GGA-PBEsol run on Sc₂AsTe (space group No. 194) finished: resistivity at 300 K of a square wire 8 nm wide = 29.1 μΩ cm
r²SCAN+rVV10 run on potassium vanadium chloride KVCl₆ (space group No. 15) finished: formation energy = -1.55 eV per atom
r²SCAN, of the electrons alone run on barium calcium bromide Ba₃CaBr₈ (space group No. 215) finished: birefringence = 0.000, refractive index = 1.773
r2SCAN meta-GGA run on ZnIBr2Cl (space group C2/c) finished: electronic permittivity = 3.93